We ran r2SCAN on Ag on Zn's site next to Ga on Zn's site in wurtzite ZnO [P63mc] (charge 0) (remark: such values missed their lab check) and found that its initial-state O 1s binding-energy shift from the perfect crystal (one atom 1.3 Å from the defect's centre) is 0.06 eV, its initial-state O 1s binding-energy shift from the perfect crystal (mean over 2 atoms 2.5 Å from the defect's centre) is 0.65 eV, its initial-state O 1s binding-energy shift from the perfect crystal (one atom 2.7 Å from the defect's centre) is -0.57 eV, its initial-state O 1s binding-energy shift from the perfect crystal (one atom 2.8 Å from the defect's centre) is -0.48 eV, its initial-state O 1s binding-energy shift from the perfect crystal (one atom 3.4 Å from the defect's centre) is 0.57 eV and its initial-state O 1s binding-energy shift from the perfect crystal (one atom 3.7 Å from the defect's centre) is -0.58 eV.

We ran PBEsol on HSE06 geometries on In on Si's site next to interstitial Ni in diamond cubic Si [Fd-3m] (charge 0, spin 1/2, about Cs symmetry, nucleus: Si with 4 Si at 2.34 to 2.36 Å, 4.51 Å from the atom with the most spin, mean of 2 alike) and found that its net spin on the atom (in its Voronoi cell) is 0.022 electrons.

When a shorted FeCAP made of (001)-oriented Pca21 ZrO$_2$ and Mo(110) electrodes (8 cation planes thick, bcc Mo strained to fit the film, abrupt single-domain model, polarization counted from cubic fluorite, with 1 O added for each outermost cation at its top interface, polarized away from the top interface, planes counted from the interface that the polarization points away from) is calculated with r²SCAN+rVV10 (remark: not checked against measurements), the mean cation Bader charge in cation plane 1 is 2.66 e, the mean cation Bader charge in cation plane 2 is 2.68 e, the mean cation Bader charge in cation plane 3 is 2.68 e, the mean cation Bader charge in cation plane 4 is 2.68 e, the mean cation Bader charge in cation plane 5 is 2.68 e and the mean cation Bader charge in cation plane 6 is 2.68 e.

When a perovskite BaZrO$_3$ supercell of 8 formula units with 2 Zr replaced by Y and 1 O removed (lowest arrangement found, stress-free, space group Pmm2, pseudocubic axes a ≤ b ≤ c) is calculated with r²SCAN+rVV10 (remark: this method missed its lab check; the cell is polar, so this may be a frozen ferroelectric's response), the soft-mode frequency along a is 97 cm-1, the soft-mode frequency along b is 115 cm-1, the soft-mode frequency along c is 133 cm-1, the soft-mode share of the ionic permittivity along a is 0.23, the soft-mode share of the ionic permittivity along b is 0.23 and the soft-mode share of the ionic permittivity along c is 0.15.

When antimony atoms randomly occupying silicon lattice sites in cobalt disilicide [Fm$\bar{3}$m] (12.1 per 100 lattice sites, or 18% of the Si sites) is calculated with r²SCAN on PBEsol geometries, the rough share of the projected density of states at the Fermi level (on Co) is 73 %, the rough share of the projected density of states at the Fermi level (on Si) is 20 % and the rough share of the projected density of states at the Fermi level (on Sb) is 7 %.

When a single Fe adatom at an A step (with a square microfacet) of Rh(111) is calculated with transition-state theory on RPBE with PBEsol's prefactor (remark: the same calculation in r2SCAN+rVV10 missed its lab check on barriers; the prefactor is assumed, and may be tenfold off), the rate per path of descending the step by exchange (25 °C) is 300000 s⁻¹, the rate per path of descending the step by exchange (100 °C) is 7.5e+06 s⁻¹, the rate per path of descending the step by exchange (250 °C) is 3e+08 s⁻¹ and the rate per path of descending the step by exchange (400 °C) is 2.3e+09 s⁻¹.

When the reaction Ca-O + NH3 → Ca-NH2 + H-O of one molecule with one Ca-O bond in amorphous-phase CaMgSi$_2$O$_6$ (at one 2.36 Å bond picked as typical, with the attacked Ca bonded to 6 O, and the leaving O to 1 Si, 1 Mg and 1 Ca at angles of 104° and 129° to the bond, before the molecule comes) is calculated with r²SCAN+rVV10 (remark: a learned potential made the glass), the Bader charge of the attacked Ca is 1.66 e and the Bader charge of the leaving O is -1.61 e.

When mode I cleavage on (0001) in beryllia [P6$_3$mc] (wurtzite structure, cut between atomic planes 1.65 Å apart, with Be outermost on one side and O on the other) is calculated with r²SCAN+rVV10 on r²SCAN geometries (remark: not checked against measurements; may depend on the slab's thickness), the relaxed work of separation (both faces together, in the 1×1 cell) is 9.40 J/m² and the rigid work of separation (both faces together, unrelaxed) is 10.21 J/m².

We ran LAK on r²SCAN geometries on an O atom (bonded to 1 Ga and 2 Zn; to 2 Ga and 1 Zn without the defect; 2.74 Å from the defect) at an O vacancy holding one H (charge +1; as H on metal; the missing O was bonded to 1 Ga and 3 Zn; nearest metals Zn at 1.9 Å, Zn at 1.9 Å, Ga at 2.4 Å, Zn at 3.0 Å and Ga at 3.4 Å) in In-Ga-Zn oxide (amorphous, 1:3:2 metal atomic ratio) (remark: such values missed their lab check; a learned potential made the glass) and found that its quadrupole coupling C_Q of ¹⁷O is 4.14 MHz.

We ran DD-PBE0 on HSE06 geometries on the complex formed by magnesium-site aluminum and magnesium-site titanium in rock-salt magnesia (charge 0, spin 3/2, about C2v symmetry, nucleus: Ti with 6 O at 2.23 to 2.24 Å, part of the defect and with the most spin) (remark: not checked against measurements; the sign means little, as η is near 1) and found that its quadrupole coupling eQVzz/h of ⁴⁷Ti is -7.86 MHz.

When the complex formed by oxygen-site fluorine and gallium-site magnesium in beta-gallia (charge +1, spin 1/2, on the O site with 3 Ga at a mean 1.91 Å and the Ga site with 6 O at a mean 2.00 Å, about C1 symmetry, nucleus: F with 1 Ga at 1.90 Å and 1 Mg at 2.11 Å, part of the defect, 3.1 Å from the atom with the most spin) is calculated with HSE06 (remark: in a test radical the isotropic part was over 25% off the all-electron value), the principal ¹⁹F hyperfine value (smallest in size) is -0.18 MHz, the principal ¹⁹F hyperfine value (middle in size) is -4.85 MHz, the principal ¹⁹F hyperfine value (largest in size) is -4.95 MHz and the core-polarization part of the isotropic ¹⁹F hyperfine coupling is 0.47 MHz.

When gaseous BCl(OH2) (name: aquachloroboron) is calculated with G0W0@ωB97X-D3(BJ)//ωB97X-D3(BJ) (remark: not checked against measurements), the binding energy of occupied level 7 (counted from the highest, with levels of like energy grouped) is 27.6 eV and the binding energy of occupied level 8 (counted from the highest, with levels of like energy grouped) is 31.5 eV.

When an O atom (bonded to 1 In and 2 Ga; 2.26 Å from the defect) at interstitial H (charge -1; as a hydroxyl; nearest metals Ga at 2.3 Å, Ga at 2.5 Å, Ga at 2.6 Å, Zn at 2.6 Å and In at 2.6 Å) in In-Ga-Zn oxide (amorphous, 2:1:2 metal atomic ratio) is calculated with HSE06 on r²SCAN geometries (remark: such values missed their lab check; a learned potential made the glass; metals trap two of the electrons, and in HSE06 such forms are almost never as stable as charge +1; includes a lasting rearrangement of the glass), the quadrupole coupling C_Q of ¹⁷O is 6.34 MHz.

We ran r2SCAN on a vacant silicon site in zirconium orthosilicate [I4$_1$/amd] (net spin 2 μB at charge 0 and 1 μB at charge -1) (remark: the same atoms are lower as another defect; such energies were too low in their lab check) and found that its vertical emission energy if radiative (electron capture at charge 0) is 2.39 eV, its vertical photoionization energy (electron release from charge -1) is 4.78 eV, its vertical emission energy if radiative (hole capture at charge -1) is 0.45 eV and its vertical photoionization energy (hole release from charge 0) is 2.84 eV.

When the etch step (*N)2(*NH)SiH + HCl(g) → (*N)2(*NH)SiCl + H2(g) (HCl replacing H) on β-Si3N4(0001) with 6.0 NH2 and 6.0 NH per nm² (1.50 nm² cell) is calculated with transition-state theory on HSE06-D3(BJ)//r²SCAN+rVV10 (remark: r2SCAN+rVV10 missed its lab check on barriers; a higher saddle may lie on the way; a proton is already shared or passed in the adsorbed state), the log10 of the rate constant of crossing the barrier in s⁻¹ (from the adsorbed state, 25 °C) is -19.1, the log10 of the rate constant of crossing the barrier in s⁻¹ (from the adsorbed state, 250 °C) is -5.1 and the log10 of the rate constant of crossing the barrier in s⁻¹ (from the adsorbed state, 600 °C) is 2.5.

We ran r2SCAN on cobalt aluminide [Pm$\bar{3}$m] (under a constant hydrostatic pressure of 4 GPa, in shear on (110) along [001], other stresses relaxed, stress and strain counted from the hydrostatic state) (remark: run without spin, though a magnetic state lies lower at the highest stress) and found that its true shear stress (at 1.4% shear strain) is 2.44 GPa, its true shear stress (at 3.5% shear strain) is 6.05 GPa, its true shear stress (at 7% shear strain) is 11.8 GPa, its true shear stress (at 10.5% shear strain) is 16.7 GPa, its true shear stress (at 14% shear strain) is 20.9 GPa and its true shear stress (at 17.5% shear strain) is 24.0 GPa.